Relaxed structures from a DFT study of interstitial O near the interface of amorphous Al2O3 on amorphous In3GaZn2O8

They can include metastable forms and reference structures, such as a clean host or a free molecule. Learned potentials proposed many of the starting structures, and made any amorphous part.

A periodic cell (Al52Ga10In30O159Zn20), relaxed in r2SCAN:
271
Lattice="11 0 0 0 11 0 0 0 26.1985" pbc="T T T"
O 0.314 10.017 0.192
O 7.54 9.478 0.25
In 8.317 3.522 0.353
In 2.663 3.661 0.602
O 5.524 7.159 0.632
Zn 7.044 0.287 0.811
Zn 3.916 0.25 0.993
O 9.297 5.173 1.01
Ga 5.749 5.262 1.037
O 5.989 3.216 1.122
In 3.45 7.414 1.108
O 1.296 7.665 1.14
In 9.38 9.045 1.094
O 3.867 5.181 1.442
In 0.185 5.901 1.441
Zn 0.057 2.368 1.614
O 9.165 2.236 1.722
O 3.281 9.596 1.787
Zn 1.344 9.748 1.931
O 3.358 1.989 1.992
O 5.819 0.165 2.348
O 1.068 3.914 2.281
O 9.408 7.478 2.444
O 0.867 0.754 2.574
O 8.839 10.511 2.559
O 6.554 5.619 2.747
Zn 8.486 5.7 2.696
In 5.394 2.188 2.794
O 3.896 7.201 3.188
Zn 4.108 5.16 3.434
Ga 10.317 0.057 3.515
Ga 2.352 1.488 3.495
Zn 8.873 2.708 3.545
O 0.55 6.453 3.62
O 0.246 9.407 3.622
In 4.22 9.343 3.66
O 7.171 1.932 3.966
O 9.441 4.48 4.025
Ga 10.191 7.702 4.128
O 6.151 8.89 4.148
In 7.242 10.675 4.136
O 4.741 3.528 4.244
O 3.47 0.252 4.332
In 0.643 4.366 4.332
Zn 2.27 7.06 4.323
O 10.053 1.478 4.607
In 6.441 6.852 4.568
O 2.638 5.237 4.838
O 1.787 2.531 4.906
O 8.542 7.106 5.046
O 2.917 8.626 5.279
Zn 1.176 9.474 5.37
O 8.837 10.14 5.563
In 6.32 2.841 5.664
O 6.861 4.963 5.696
O 10.854 8.069 5.902
O 6.318 0.442 5.976
Zn 4.29 0.463 6.064
In 8.964 4.977 6.073
In 3.154 3.861 6.209
O 0.109 4.811 6.321
O 5.19 6.929 6.276
In 9.179 1.014 6.476
Zn 1.198 1.553 6.542
O 4.511 2.335 6.626
O 8.146 2.918 6.755
In 8.883 8.391 6.861
O 1.198 10.623 6.868
Zn 0.391 6.539 7.08
In 3.89 8.207 7.167
Zn 5.878 5.468 7.326
O 10.632 1.936 7.538
O 4.293 10.261 7.628
O 2.128 2.822 7.749
O 9.377 6.41 7.673
O 1.787 7.724 7.897
O 7.176 8.719 8.015
In 6.429 10.733 8.001
O 4.184 4.707 8.076
Ga 0.943 9.441 8.223
O 8.36 0.523 8.376
In 4.002 2.535 8.716
O 10.184 9.137 8.793
O 5.955 1.697 8.905
In 7.792 2.752 8.856
O 6.839 4.805 8.926
In 0.389 3.009 9.104
Zn 8.645 5.582 9.267
O 4.381 8.007 9.272
O 9.455 3.834 9.707
Zn 2.282 7.487 9.844
O 1.814 9.638 9.85
In 3.95 10.098 9.873
O 3.257 1.069 10.012
In 6.575 8.166 9.954
In 4.838 5.196 10.06
In 9.283 0.057 10.16
O 6.071 10.213 10.195
Ga 10.165 8.036 10.345
O 10.856 1.339 10.4
O 1.844 3.724 10.399
O 8.512 7.185 10.422
O 0.534 6.889 10.636
Zn 1.495 0.426 10.673
O 4.642 3.238 10.72
Zn 5.968 1.605 10.912
O 7.964 1.651 10.868
O 3.213 6.293 11.073
O 6.024 6.482 11.178
O 9.856 9.506 11.513
Ga 3.013 2.733 11.572
In 9.246 2.932 11.852
In 1.439 5.292 11.854
O 3.729 9.536 12.007
Zn 7.887 6.366 12.152
O 2.104 1.28 12.331
In 4.489 7.478 12.305
O 10.841 4.011 12.433
O 7.965 4.513 12.598
O 5.299 1.24 12.678
O 6.251 8.588 12.657
Zn 5.51 10.357 12.783
O 2.904 4.062 12.855
O 10.009 1.396 13.295
Ga 9.918 8.964 13.294
O 8.7 7.563 13.496
Ga 0.828 1.446 13.602
In 2.45 9.492 13.642
O 0.622 8.388 13.72
O 0.916 5.666 14.03
O 3.393 7.554 14.004
Ga 5.885 2.06 14.191
O 5.678 3.906 14.234
Al 10.951 4.232 14.16
Al 7.524 4.215 14.281
Zn 3.842 4.487 14.372
O 7.695 2.414 14.466
In 7.132 8.528 14.566
O 1.293 10.959 14.584
O 0.923 2.887 14.735
O 6.345 10.475 14.662
O 9.396 9.926 14.811
Al 0.749 7.105 14.941
O 9.438 4.501 15.044
In 9.139 1.081 15.211
O 7.271 5.716 15.34
O 3.057 9.416 15.717
Al 3.632 7.667 15.847
O 5.235 1.593 15.918
O 4.039 5.793 15.889
Al 8.959 5.993 15.945
O 10.204 7.27 15.852
O 5.61 7.71 15.922
O 1.914 6.92 16.221
Al 6.137 0.087 16.28
O 3 3.55 16.273
Al 9.757 8.974 16.305
Al 1.807 10.547 16.275
Al 5.759 5.881 16.376
Al 1.216 2.664 16.494
O 8.07 8.477 16.614
O 10.378 2.08 16.687
Al 2.368 5.221 16.677
O 7.82 0.411 16.793
O 2.045 1.169 16.882
Al 4.53 2.892 16.945
O 0.264 9.752 16.947
O 0.637 4.342 17.024
O 5.721 4.21 17.211
Al 9.76 3.606 17.373
O 5.477 9.881 17.383
O 8.873 5.194 17.528
Al 6.518 8.311 17.472
O 8.023 2.913 17.813
O 6.601 6.448 17.95
O 3.842 7.793 17.851
Al 7.248 4.487 18.103
O 2.566 10.294 18.221
Al 7.902 1.26 18.342
Al 4.068 9.447 18.341
O 4.189 2.065 18.444
O 2.534 5.345 18.431
Al 2.525 1.172 18.716
Al 0.809 9.673 18.689
O 1.418 2.616 18.812
Al 2.679 7.01 18.922
Al 1.082 4.422 19.057
O 6.451 0.652 19.167
O 10.185 3.537 19.167
O 1.303 8.05 19.16
O 6.804 8.607 19.227
O 10.13 9.149 19.298
O 9.307 0.94 19.38
O 0.015 5.811 19.419
Al 10.873 1.901 19.548
O 0.762 0.253 19.588
Al 7.193 6.879 19.668
O 7.478 4.793 19.855
Al 9.414 5.089 19.931
Al 10.639 7.489 19.908
Al 5.048 1.603 19.96
O 8.9 6.862 20.026
O 4.499 9.429 20.133
Al 6.352 10.056 20.274
Al 9.466 10.417 20.284
O 3.33 0.937 20.402
O 3.393 6.861 20.528
O 5.912 6.475 20.84
O 5.887 2.902 20.939
O 1.803 4.397 20.873
O 7.947 10.253 21.072
O 0.423 1.962 21.29
Al 6.121 4.718 21.281
Al 4.786 7.832 21.275
O 5.541 0.427 21.391
Al 0.935 0.26 21.525
Al 3.768 10.552 21.504
O 9.825 4.671 21.605
Al 2.918 5.569 21.613
O 0.122 7.481 21.627
O 2.051 9.89 21.58
O 10.392 10.467 21.777
O 6.106 8.853 21.957
Al 1.382 3.166 22.056
O 4.375 4.688 22.136
Al 6.479 1.751 22.262
Al 1.679 8.203 22.388
Al 0.085 5.782 22.517
O 8.146 2.305 22.648
O 3.592 8.313 22.586
Al 7.494 9.599 22.644
O 7.152 4.889 22.811
O 1.86 6.345 22.798
O 2.837 2.543 22.884
Al 8.801 4.132 22.956
O 0.627 4.066 23.326
O 3.943 10.986 23.335
O 8.887 8.827 23.417
Al 10.322 9.886 23.407
O 1.077 0.567 23.515
Al 4.191 3.532 23.462
O 7.018 0.094 23.58
O 5.577 2.421 23.659
O 9.757 5.887 23.735
Al 2.699 1.07 23.89
O 0.706 8.848 23.859
O 4.977 6.463 24.081
Al 8.494 1.466 24.201
Al 6.517 5.773 24.237
Al 4.096 7.919 24.215
Al 9.167 7.345 24.423
Al 5.391 10.825 24.36
O 9.764 0.237 24.494
O 9.326 3.358 24.549
O 5.328 9.119 24.834
Al 0.071 3.74 24.945
O 7.489 7.129 24.871
O 4.177 3.701 25.226
Al 0.414 0.535 25.307
O 2.762 8.036 25.346
O 2.803 1.82 25.491
O 7.473 1.8 25.629
Al 5.701 2.641 25.552
O 6.674 4.638 25.585
Al 0.962 8.371 25.621
O 2.262 0.451 25.829
O 5.212 0.796 25.828
O 10.206 7.762 25.765
Al 6.487 8.228 25.848
O 0.248 2.201 25.855
O 1.042 4.806 25.968

A periodic cell (Al52Ga10In30O159Zn20, charge +2), relaxed in r2SCAN:
271
Lattice="11 0 0 0 11 0 0 0 26.1985" pbc="T T T"
O 0.883 4.885 0.029
O 0.34 10.107 0.192
In 8.276 3.515 0.325
O 7.516 9.429 0.258
O 5.519 7.047 0.549
Zn 6.863 0.174 0.832
Zn 3.592 0.311 0.763
In 2.458 3.699 0.853
O 9.088 5.226 1.05
Ga 5.704 5.187 1.054
In 3.464 7.421 1.094
In 9.391 9.207 1.099
O 6.015 3.167 1.182
O 1.327 7.795 1.155
In 10.877 6.27 1.301
O 3.826 5.166 1.461
Zn 10.998 2.196 1.583
O 9.142 2.252 1.696
O 3.297 9.637 1.707
O 3.355 1.941 1.926
Zn 1.356 9.747 1.968
O 9.37 7.538 2.41
O 5.843 0.072 2.48
O 0.85 0.657 2.615
O 1.211 3.393 2.556
O 8.841 10.553 2.612
In 5.318 2.098 2.823
O 6.443 5.624 2.805
Zn 8.386 5.694 2.783
O 3.928 7.266 3.161
Ga 2.251 1.647 3.447
Zn 8.867 2.692 3.524
Zn 4.17 5.207 3.452
O 0.523 6.432 3.516
Ga 10.315 0.014 3.616
In 4.249 9.489 3.569
O 0.221 9.357 3.65
O 7.153 1.962 3.956
O 9.41 4.473 4.034
Ga 10.181 7.689 4.107
Zn 2.268 7.098 4.222
In 7.245 10.686 4.166
O 3.494 0.396 4.273
O 4.7 3.517 4.256
In 0.619 4.397 4.319
O 6.09 8.935 4.318
O 10.056 1.5 4.629
In 6.386 6.897 4.596
O 2.62 5.278 4.803
O 1.795 2.533 5.022
O 8.518 7.098 5.007
O 2.906 8.683 5.209
Zn 1.159 9.462 5.392
O 8.876 10.155 5.552
In 6.324 2.853 5.654
O 6.839 4.984 5.74
O 10.841 8.038 5.888
Zn 4.293 0.501 6.016
O 6.352 0.505 5.999
In 3.17 3.862 6.141
In 8.955 4.98 6.078
O 0.098 4.833 6.309
O 5.087 6.853 6.271
In 9.178 1.027 6.484
Zn 1.196 1.586 6.597
O 4.518 2.36 6.654
O 8.159 2.939 6.77
In 8.888 8.389 6.84
O 1.076 10.662 6.864
Zn 0.397 6.545 7.079
In 3.858 8.251 7.097
Zn 5.83 5.458 7.338
O 10.625 2.054 7.52
O 4.283 10.29 7.583
O 9.36 6.412 7.665
O 2.105 2.877 7.774
O 1.771 7.764 7.868
O 7.145 8.712 7.938
In 6.426 10.745 7.988
O 4.163 4.709 8.101
Ga 0.915 9.463 8.233
O 8.37 0.542 8.377
In 3.999 2.54 8.717
O 10.159 9.142 8.782
O 5.951 1.702 8.929
In 7.783 2.75 8.868
O 6.806 4.819 8.913
In 0.37 3.059 9.166
O 4.346 8.014 9.215
Zn 8.632 5.588 9.255
O 9.426 3.847 9.716
Zn 2.3 7.496 9.805
O 1.815 9.649 9.843
In 3.957 10.094 9.847
In 6.565 8.148 9.876
O 3.263 1.059 9.98
In 4.82 5.199 10.09
O 6.079 10.186 10.149
In 9.27 0.061 10.179
O 10.878 1.316 10.331
Ga 10.158 8.044 10.333
O 1.863 3.765 10.404
O 8.503 7.195 10.395
O 0.542 6.901 10.588
Zn 1.516 0.437 10.665
O 4.632 3.237 10.734
Zn 5.958 1.602 10.924
O 7.959 1.652 10.876
O 3.211 6.319 11.068
O 6.017 6.519 11.154
O 9.864 9.511 11.503
Ga 3.006 2.776 11.597
In 9.194 2.947 11.902
In 1.422 5.343 11.855
O 3.75 9.558 12.004
Zn 7.885 6.4 12.139
O 2.099 1.316 12.309
In 4.494 7.488 12.314
O 10.849 3.994 12.391
O 7.922 4.541 12.56
O 5.29 1.236 12.681
O 6.237 8.603 12.689
Zn 5.489 10.357 12.833
O 2.91 4.119 12.86
O 10.013 1.397 13.28
Ga 9.925 8.985 13.29
O 8.698 7.588 13.47
Ga 0.827 1.452 13.598
In 2.453 9.486 13.642
O 0.627 8.396 13.706
O 0.893 5.687 13.986
O 3.388 7.545 14.002
Al 10.95 4.238 14.122
Ga 5.888 2.077 14.188
O 5.674 3.918 14.219
Al 7.52 4.243 14.258
O 7.705 2.431 14.407
Zn 3.844 4.505 14.401
In 7.15 8.529 14.586
O 1.314 10.973 14.569
O 0.933 2.907 14.716
O 6.35 10.486 14.652
O 9.403 9.941 14.805
Al 0.75 7.111 14.93
O 9.422 4.526 14.954
In 9.132 1.095 15.203
O 7.271 5.738 15.32
O 3.062 9.415 15.705
O 10.2 7.277 15.829
O 5.24 1.605 15.908
O 4.05 5.803 15.909
Al 8.971 5.982 15.911
Al 3.638 7.667 15.854
O 5.62 7.719 15.927
O 1.912 6.907 16.209
Al 6.13 0.096 16.276
O 3.008 3.56 16.267
Al 9.768 8.982 16.299
Al 1.82 10.553 16.271
Al 5.774 5.893 16.382
Al 1.219 2.669 16.481
O 8.078 8.507 16.61
O 10.382 2.094 16.668
Al 2.37 5.223 16.697
O 7.813 0.427 16.773
O 2.054 1.178 16.873
Al 4.543 2.905 16.945
O 0.278 9.753 16.934
O 0.64 4.337 17.042
O 5.745 4.216 17.204
Al 9.773 3.596 17.414
O 5.484 9.884 17.378
O 8.889 5.177 17.483
Al 6.534 8.323 17.473
O 8.039 2.904 17.824
O 3.846 7.796 17.839
O 6.634 6.452 17.949
Al 7.277 4.487 18.091
O 2.576 10.291 18.209
Al 7.906 1.248 18.337
Al 4.081 9.447 18.343
O 4.206 2.071 18.44
O 2.533 5.34 18.453
Al 2.54 1.171 18.707
Al 0.819 9.661 18.676
O 1.42 2.604 18.821
Al 2.699 7.013 18.919
Al 1.091 4.399 19.08
O 1.305 8.031 19.145
O 6.462 0.63 19.165
O 10.183 3.528 19.207
O 6.845 8.615 19.222
O 10.136 9.126 19.279
O 9.313 0.917 19.366
O 0.02 5.78 19.478
O 0.769 0.242 19.576
Al 10.876 1.883 19.55
Al 7.222 6.893 19.661
Al 5.069 1.577 19.945
O 7.513 4.766 19.852
Al 10.655 7.477 19.904
Al 9.424 5.064 20.023
O 8.92 6.845 20.069
O 4.53 9.41 20.128
Al 6.369 10.041 20.285
Al 9.463 10.39 20.266
O 3.361 0.912 20.384
O 3.422 6.864 20.515
O 5.949 6.461 20.821
O 5.929 2.864 20.941
O 1.779 4.355 20.901
O 7.959 10.245 21.088
Al 6.152 4.701 21.23
O 0.395 1.948 21.294
Al 4.82 7.796 21.302
O 5.561 0.407 21.401
Al 0.925 0.237 21.487
Al 2.927 5.545 21.547
O 2.053 9.874 21.541
Al 3.777 10.509 21.48
O 0.164 7.456 21.624
O 9.805 4.659 21.72
O 10.394 10.419 21.748
O 4.378 4.617 21.959
O 6.141 8.824 21.96
Al 1.351 3.129 22.103
Al 6.446 1.732 22.273
Al 1.71 8.214 22.382
Al 0.141 5.769 22.581
O 3.604 8.347 22.57
Al 7.542 9.541 22.644
O 8.131 2.192 22.725
O 7.168 4.804 22.787
O 1.919 6.352 22.757
O 2.793 2.421 22.92
Al 8.745 3.932 22.945
Al 4.168 3.468 23.256
O 3.974 10.929 23.303
O 1.017 0.485 23.427
O 0.704 4.083 23.39
Al 10.41 9.957 23.42
O 8.949 8.862 23.476
O 7.022 0.01 23.632
O 5.535 2.424 23.687
Al 2.665 0.916 23.878
O 10.042 6.003 23.916
O 5.056 6.492 23.851
O 0.737 8.836 23.867
Al 8.368 1.227 24.233
Al 6.518 5.701 24.2
Al 4.111 7.878 24.18
Al 5.372 10.732 24.37
O 9.799 0.257 24.549
Al 9.23 7.382 24.472
O 9.315 3.499 24.601
O 3.813 4.341 24.767
O 5.345 9.041 24.844
O 7.541 7.03 24.863
Al 0.034 3.909 24.992
Al 0.517 0.616 25.3
O 2.787 7.981 25.326
O 2.336 0.613 25.544
O 3.869 3.074 25.549
O 6.479 4.5 25.519
O 7.45 1.746 25.65
Al 5.723 2.553 25.597
Al 1.021 8.467 25.628
O 5.194 0.724 25.836
O 0.397 2.32 25.839
Al 6.521 8.138 25.829
O 10.224 7.821 25.874

A periodic cell (Al52Ga10In30O159Zn20, charge +2), relaxed in r2SCAN:
271
Lattice="11 0 0 0 11 0 0 0 26.1985" pbc="T T T"
O 0.73 4.824 0.099
O 7.513 9.381 0.234
O 0.288 10.045 0.202
In 8.191 3.512 0.393
O 5.47 7.028 0.563
Zn 6.9 0.157 0.787
Zn 3.655 0.269 0.779
In 2.374 3.716 0.995
Ga 5.646 5.165 1.034
O 8.898 5.288 1.005
O 5.937 3.135 1.112
In 3.417 7.413 1.105
O 1.27 7.75 1.148
In 9.385 9.178 1.072
In 10.777 6.245 1.296
O 3.788 5.155 1.482
Zn 10.973 2.038 1.593
O 9.127 2.24 1.684
O 3.275 9.597 1.728
O 3.311 1.924 1.915
Zn 1.331 9.713 1.974
O 5.838 0.063 2.424
O 9.346 7.521 2.392
O 1.125 3.306 2.606
O 8.83 10.526 2.594
O 0.829 0.579 2.667
In 5.293 2.074 2.793
O 6.374 5.583 2.806
Zn 8.32 5.673 2.812
O 3.895 7.238 3.171
Ga 2.228 1.596 3.467
Zn 8.866 2.663 3.521
Zn 4.191 5.198 3.477
O 0.489 6.38 3.511
In 4.215 9.443 3.59
O 0.2 9.292 3.657
Ga 10.261 10.931 3.691
O 7.132 1.951 3.923
O 9.372 4.46 4.025
Ga 10.164 7.647 4.101
In 7.22 10.679 4.128
O 4.678 3.478 4.237
Zn 2.235 7.054 4.226
O 3.516 0.377 4.26
In 0.587 4.354 4.346
O 6.077 8.922 4.297
O 10.044 1.487 4.622
In 6.359 6.889 4.609
O 2.597 5.237 4.802
O 1.79 2.487 5.043
O 8.496 7.081 4.986
O 2.88 8.646 5.213
Zn 1.134 9.415 5.401
O 8.911 10.152 5.486
In 6.308 2.84 5.629
O 6.812 4.971 5.724
O 10.818 7.995 5.891
Zn 4.298 0.488 6.012
O 6.369 0.489 5.985
In 8.925 4.963 6.079
In 3.15 3.832 6.15
O 0.064 4.8 6.323
O 5.067 6.843 6.277
In 9.152 1.025 6.474
Zn 1.188 1.546 6.619
O 4.517 2.343 6.652
O 8.136 2.931 6.761
In 8.882 8.382 6.827
O 1.077 10.624 6.862
Zn 0.371 6.513 7.098
In 3.837 8.233 7.104
Zn 5.813 5.437 7.338
O 10.611 2.005 7.536
O 4.279 10.274 7.571
O 9.331 6.398 7.657
O 2.095 2.85 7.783
O 1.753 7.737 7.873
O 7.14 8.704 7.915
In 6.414 10.735 7.985
O 4.145 4.689 8.103
Ga 0.905 9.44 8.24
O 8.357 0.524 8.366
In 3.993 2.527 8.72
O 10.146 9.127 8.776
O 5.944 1.687 8.93
In 7.771 2.743 8.864
O 6.795 4.805 8.916
In 0.361 3.042 9.163
O 4.342 8.002 9.213
Zn 8.619 5.576 9.257
O 9.418 3.836 9.713
Zn 2.281 7.487 9.813
O 1.808 9.631 9.845
In 6.556 8.13 9.858
In 3.953 10.079 9.85
O 3.259 1.038 9.973
In 4.803 5.192 10.088
O 6.077 10.165 10.139
In 9.266 0.057 10.17
O 10.874 1.307 10.343
Ga 10.142 8.034 10.332
O 1.848 3.753 10.412
O 8.488 7.187 10.389
O 0.521 6.887 10.586
Zn 1.515 0.427 10.664
O 4.622 3.228 10.734
Zn 5.952 1.601 10.925
O 7.954 1.648 10.871
O 3.199 6.316 11.072
O 6.004 6.51 11.152
O 9.857 9.505 11.497
Ga 2.999 2.775 11.604
In 9.19 2.941 11.901
In 1.411 5.336 11.856
O 3.744 9.556 12.008
Zn 7.872 6.401 12.139
O 2.107 1.304 12.31
In 4.485 7.486 12.316
O 10.832 3.999 12.402
O 7.939 4.548 12.584
O 5.294 1.234 12.683
O 6.235 8.595 12.686
Zn 5.49 10.353 12.828
O 2.914 4.123 12.861
O 10.018 1.39 13.271
Ga 9.932 8.98 13.284
O 8.704 7.585 13.466
Ga 0.83 1.447 13.592
O 0.635 8.406 13.709
In 2.46 9.501 13.66
O 0.884 5.695 13.98
O 3.388 7.558 14.01
Al 10.95 4.243 14.131
Ga 5.897 2.075 14.186
O 5.682 3.917 14.227
Al 7.524 4.24 14.275
O 7.716 2.429 14.403
Zn 3.849 4.496 14.406
In 7.157 8.533 14.571
O 1.32 10.985 14.594
O 0.957 2.913 14.691
O 6.354 10.487 14.651
O 9.416 9.941 14.797
Al 0.757 7.115 14.929
O 9.442 4.513 15.016
In 9.146 1.091 15.194
O 7.282 5.733 15.338
O 3.054 9.418 15.729
O 10.21 7.284 15.833
O 5.258 1.611 15.912
O 4.057 5.805 15.911
Al 8.976 5.998 15.938
Al 3.633 7.667 15.86
O 5.62 7.726 15.922
O 1.916 6.904 16.209
Al 6.143 0.102 16.274
O 3.027 3.558 16.263
Al 9.777 8.991 16.295
Al 1.814 10.56 16.302
Al 1.243 2.673 16.448
Al 5.778 5.9 16.39
O 10.409 2.092 16.639
O 8.085 8.501 16.592
Al 2.38 5.223 16.703
O 7.836 0.409 16.766
O 2.053 1.19 16.903
Al 4.555 2.901 16.955
O 0.667 4.332 17.017
O 0.267 9.765 16.969
O 5.748 4.222 17.216
Al 9.805 3.611 17.36
Al 6.531 8.347 17.442
O 5.474 9.901 17.376
O 8.903 5.195 17.518
O 8.065 2.905 17.761
O 6.645 6.472 17.944
O 3.845 7.792 17.851
Al 7.29 4.471 18.082
O 2.567 10.3 18.222
Al 7.955 1.257 18.312
Al 4.068 9.449 18.337
O 4.227 2.059 18.449
O 2.553 5.346 18.457
Al 2.539 1.178 18.738
Al 0.82 9.685 18.722
O 1.465 2.635 18.884
Al 2.696 7.015 18.947
Al 1.117 4.421 19.105
O 6.513 0.661 19.155
O 10.207 3.537 19.155
O 1.316 8.053 19.178
O 6.882 8.668 19.177
O 10.149 9.151 19.345
O 9.332 0.949 19.38
O 0.039 5.808 19.436
O 0.776 0.271 19.621
Al 10.9 1.913 19.57
Al 7.242 6.97 19.613
Al 5.089 1.501 19.928
O 7.504 4.674 19.854
Al 9.447 5.061 19.942
Al 10.659 7.485 19.921
O 8.915 6.825 20.027
O 4.529 9.399 20.115
Al 6.391 10.036 20.27
Al 9.512 10.446 20.312
O 3.397 0.881 20.39
O 3.402 6.879 20.555
O 5.976 6.516 20.753
O 1.78 4.446 20.958
O 5.765 2.811 21.09
O 7.982 10.257 21.094
Al 6.225 4.798 21.196
O 0.386 2.011 21.305
Al 4.809 7.823 21.259
O 5.601 0.358 21.365
Al 3.753 10.478 21.531
Al 0.944 0.326 21.618
O 9.88 4.657 21.619
O 2.012 9.908 21.575
Al 2.938 5.601 21.662
O 0.118 7.481 21.655
O 10.397 10.501 21.835
O 4.46 4.725 21.913
O 6.153 8.797 21.922
Al 1.373 3.166 22.116
Al 6.659 1.488 22.356
Al 4.516 3.086 22.443
Al 1.667 8.258 22.384
Al 0.131 5.781 22.533
O 3.612 8.422 22.555
Al 7.513 9.535 22.633
O 8.24 2.267 22.694
O 2.919 2.488 22.705
O 7.188 4.866 22.766
O 1.891 6.415 22.839
Al 8.861 4.166 22.984
O 4.001 0.024 23.306
O 0.683 4.093 23.417
Al 10.275 9.876 23.438
O 6.988 0.005 23.546
O 1.183 0.756 23.45
O 8.871 8.787 23.483
O 5.639 2.369 23.601
O 9.762 5.847 23.742
O 4.913 6.44 23.882
O 0.71 8.926 23.881
Al 2.844 1.169 24.005
Al 6.394 5.674 24.16
Al 4.054 7.882 24.169
Al 8.707 1.594 24.285
Al 5.389 10.696 24.342
O 9.87 0.272 24.517
Al 9.121 7.274 24.451
O 9.391 3.347 24.622
O 5.325 9.009 24.824
O 7.443 6.966 24.863
Al 0.139 3.741 25.035
Al 0.617 0.511 25.239
O 3.791 2.505 25.183
O 3.024 3.677 25.184
O 2.743 7.974 25.328
O 6.311 4.442 25.436
O 2.391 0.381 25.549
Al 5.738 2.508 25.479
O 7.497 1.774 25.59
Al 0.988 8.437 25.624
O 5.27 0.666 25.82
O 10.202 7.72 25.784
Al 6.476 8.107 25.835
O 0.488 2.188 25.883
